ZnCr2O4 (Fd-3m) by DFT-HSE06 => calculated band gap 4.6 eV